Calculated properties

Compound  Case  Method  Remark  ¹⁷O C_Q [MHz]  η (EFG)
amorphous InGaZnO4 (cooled at 270 K/ps)  O atom (bonded to 3 In and 1 Zn at 2.06 to 2.19 Å), defect-free, quenched sample 3  r²SCAN  such values missed their lab check; a learned potential made the glass  3.30  0.19